DFT-PBEsol run on tetragonal ZrAgSn (I4/mmm) finished: volume = 20.5 Å³/atom
DFT-r2SCAN run on tetragonal CdHgOTe (P-4), biaxial ε_∥ = +1.5%, (001) plane finished: energy relative to the unstrained cell = 0.996 meV/atom, mean in-plane stress, positive in tension = 0.445 GPa
MN15 run on monoclinic Au3PSSe3 (Cm) finished: volume = 23.2 Å³/atom
DFT-r2SCAN run on SrCu2O2 (I41/amd), +3% biaxial strain in the (100) plane finished: hole mass (harmonic mean over directions) = 0.806 m_e, energy relative to the unstrained cell = 12.75 meV/atom, mean in-plane stress, positive in tension = 4.531 GPa